Task: estimate the CCSD(T)//ωB97X-D3(BJ) result for dissociative electron capture by SiCl to give Si + Cl⁻ in the gas phase (remark: not checked against measurements).
Answer: thermodynamic threshold energy at 0 K 0.80 eV

Task: estimate the CCSD(T)//ωB97X-D3(BJ) result for the InH(OH2) + H⁻ channel of DEA to gaseous InH2(OH2) (remark: not checked against measurements).
Answer: thermodynamic threshold energy at 0 K 0.74 eV

Task: estimate the r²SCAN-D4//ωB97X-D3(BJ) result for the gas-phase dissociative electron attachment e⁻ + MoCl3(PMe3) → MoCl2(PMe3)⁻ + Cl (remark: not checked against measurements; a ground state's spin is unsure).
Answer: thermodynamic threshold energy at 0 K 2.86 eV

Task: estimate the B2GP-PLYP-D3(BJ)//ωB97X-D3(BJ) result for the gas-phase dissociative electron attachment e⁻ + InMe2(NEtMe) → InMe(NEtMe)⁻ + CH3 (remark: not checked against measurements).
Answer: thermodynamic threshold energy at 0 K 1.06 eV

Q: What does PBE0-D3(BJ)//ωB97X-D3(BJ) give for the gas-phase ion-pair formation e⁻ + SnH3(OiPr) → SnH3⁻ + OiPr⁺ (rearranged) + e⁻ (remark: not checked against measurements)?
A: The thermodynamic threshold energy at 0 K is 6.97 eV.

Task: estimate the B2GP-PLYP-D3(BJ)//ωB97X-D3(BJ) result for the gas-phase ion-pair formation e⁻ + AlEtCl2 → AlEtCl⁺ + Cl⁻ + e⁻ (remark: not checked against measurements).
Answer: thermodynamic threshold energy at 0 K 8.34 eV

Task: estimate the CCSD(T)//ωB97X-D3(BJ) result for the gas-phase electron-impact dissociative ionization GeHFCl + e⁻ → F⁺ + GeHCl + 2e⁻ (remark: not checked against measurements).
Answer: thermodynamic threshold energy at 0 K 21.13 eV

Q: What does r²SCAN-D4//ωB97X-D3(BJ) give for the BHI + I⁻ channel of DEA to gaseous BHI2 (remark: not checked against measurements)?
A: The thermodynamic threshold energy at 0 K is 0.42 eV.

Q: What does r²SCAN-D4//ωB97X-D3(BJ) give for the gas-phase dissociative ionization e⁻ + ZnMe(dmae) → Zn(dmae) + CH3⁺ + 2 e⁻ (dmae: 2-dimethylaminoethoxo) (remark: not checked against measurements)?
A: The thermodynamic threshold energy at 0 K is 13.11 eV.

Q: What does B2GP-PLYP-D3(BJ)//ωB97X-D3(BJ) give for the gas-phase ion-pair formation e⁻ + BCl2(NMe3) → BCl2⁻ + NMe3⁺ + e⁻ (remark: not checked against measurements)?
A: The thermodynamic threshold energy at 0 K is 7.92 eV.

Task: estimate the r²SCAN-D4//ωB97X-D3(BJ) result for the gas-phase electron-impact dissociative ionization InCl2(NH2) + e⁻ → Cl⁺ + InCl(NH2) + 2e⁻ (remark: not checked against measurements).
Answer: thermodynamic threshold energy at 0 K 16.79 eV

Q: What does r²SCAN-D4//ωB97X-D3(BJ) give for the gas-phase dissociative ionization e⁻ + C2F5Cl → CF2ClCF2 + F⁺ + 2 e⁻ (parent molecule: chloropentafluoroethane)?
A: The thermodynamic threshold energy at 0 K is 22.66 eV.

Q: What does r²SCAN-D4//ωB97X-D3(BJ) give for the Se(NCO) + Cl⁻ channel of DEA to gaseous SeCl(NCO) (remark: not checked against measurements)?
A: The thermodynamic threshold energy at 0 K is -1.05 eV.

Q: What does PBE0-D3(BJ)//ωB97X-D3(BJ) give for the gas-phase dissociative electron attachment e⁻ + ReO3(OH) → ReO2(OH)⁻ + O (remark: not checked against measurements)?
A: The thermodynamic threshold energy at 0 K is 4.07 eV.

Task: estimate the ωB97M-V//ωB97X-D3(BJ) result for the electron-impact fragmentation of WH2F gas into the cation WHF⁺ and the atomic anion H⁻ (remark: not checked against measurements).
Answer: thermodynamic threshold energy at 0 K 10.57 eV

Q: What does ωB97M-V//ωB97X-D3(BJ) give for the gas-phase ion-pair formation e⁻ + GaMe2(vinyl) → GaMe(vinyl)⁺ + CH3⁻ + e⁻ (remark: not checked against measurements)?
A: The thermodynamic threshold energy at 0 K is 9.16 eV.

Task: estimate the PBE0-D3(BJ)//ωB97X-D3(BJ) result for the electron-attachment-induced fragmentation of vapor-phase WFCl2 into WFCl⁻ and neutral Cl (remark: not checked against measurements; a ground state's spin is unsure).
Answer: thermodynamic threshold energy at 0 K 2.84 eV

Task: estimate the CCSD(T)//ωB97X-D3(BJ) result for the gas-phase dissociative ionization e⁻ + InMe(NH2) → InMe + NH2⁺ + 2 e⁻ (remark: not checked against measurements).
Answer: thermodynamic threshold energy at 0 K 12.72 eV

Task: estimate the B2GP-PLYP-D3(BJ)//ωB97X-D3(BJ) result for the gas-phase EI fragmentation pathway TeCl(NH2) + e⁻ → [TeCl]⁺ + NH2 + 2e⁻ (remark: not checked against measurements).
Answer: thermodynamic threshold energy at 0 K 11.13 eV

Task: estimate the PBE0-D3(BJ)//ωB97X-D3(BJ) result for the gas-phase dissociative ionization e⁻ + IrCp(CNMe) → Ir(CNMe) + Cp⁺ + 2 e⁻ (CNMe: methyl isocyanide) (remark: not checked against measurements; a ground state's spin is unsure).
Answer: thermodynamic threshold energy at 0 K 11.41 eV

Q: What does B2GP-PLYP-D3(BJ)//ωB97X-D3(BJ) give for dissociative electron capture by CrS to give Cr + S⁻ in the gas phase (remark: not checked against measurements)?
A: The thermodynamic threshold energy at 0 K is 0.96 eV.

Task: estimate the CCSD(T)//ωB97X-D3(BJ) result for electron-impact cracking of LaO(OH) gas to La(OH)⁺ + O + 2e⁻ (remark: not checked against measurements).
Answer: thermodynamic threshold energy at 0 K 12.67 eV

Q: What does r²SCAN-D4//ωB97X-D3(BJ) give for the electron-induced cleavage of a free SiCl3(NH3) molecule into neutral SiCl3, the NH3⁺ fragment ion and 2 outgoing electrons (remark: not checked against measurements)?
A: The thermodynamic threshold energy at 0 K is 10.28 eV.

Task: estimate the PBE0-D3(BJ)//ωB97X-D3(BJ) result for the gas-phase ion-pair formation e⁻ + SiPh(OMe)2 → SiPh(OMe)⁺ + OCH3⁻ + e⁻ (remark: not checked against measurements).
Answer: thermodynamic threshold energy at 0 K 9.34 eV

Q: What does PBE0-D3(BJ)//ωB97X-D3(BJ) give for the gas-phase dissociative ionization e⁻ + ZrCl3(OPh) → ZrCl2(OPh)⁺ + Cl + 2 e⁻ (remark: not checked against measurements)?
A: The thermodynamic threshold energy at 0 K is 12.03 eV.

Q: What does B2GP-PLYP-D3(BJ)//ωB97X-D3(BJ) give for the gas-phase ion-pair formation e⁻ + SnCl2(OMe) → SnCl2⁻ + OCH3⁺ (rearranged) + e⁻ (remark: not checked against measurements)?
A: The thermodynamic threshold energy at 0 K is 6.89 eV.

Q: What does B2GP-PLYP-D3(BJ)//ωB97X-D3(BJ) give for the electron-induced cleavage of a free Fe(CO)3(N2) molecule into neutral Fe(CO)2(N2), the CO⁺ fragment ion and 2 outgoing electrons (remark: not checked against measurements; the double hybrid and the other functionals disagree; spin-contaminated; a ground state's spin is unsure; an electronic state is unsure)?
A: The thermodynamic threshold energy at 0 K is 16.10 eV.

Task: estimate the CCSD(T)//ωB97X-D3(BJ) result for the electron-induced cleavage of a free InCl2(NH3) molecule into neutral InCl2, the NH3⁺ fragment ion and 2 outgoing electrons (remark: not checked against measurements).
Answer: thermodynamic threshold energy at 0 K 11.03 eV

Q: What does r²SCAN-D4//ωB97X-D3(BJ) give for the gas-phase ion-pair formation e⁻ + HfMeF2 → HfMeF⁺ + F⁻ + e⁻ (remark: not checked against measurements)?
A: The thermodynamic threshold energy at 0 K is 10.49 eV.

Task: estimate the r²SCAN-D4//ωB97X-D3(BJ) result for the gas-phase dissociative ionization e⁻ + GeH2(OH2) → GeH2⁺ (as loosely held pieces) + H2O + 2 e⁻ (remark: not checked against measurements).
Answer: thermodynamic threshold energy at 0 K 9.48 eV

Task: estimate the CCSD(T)//ωB97X-D3(BJ) result for the electron-induced cleavage of a free TeH(SH) molecule into neutral TeH, the SH⁺ fragment ion and 2 outgoing electrons (remark: not checked against measurements).
Answer: thermodynamic threshold energy at 0 K 12.41 eV

Q: What does CCSD(T)//ωB97X-D3(BJ) give for the gas-phase dissociative electron attachment e⁻ + Ga(NHMe) → Ga⁻ + NHMe (remark: not checked against measurements; an atom's spin-orbit lowering may be too small)?
A: The thermodynamic threshold energy at 0 K is 3.14 eV.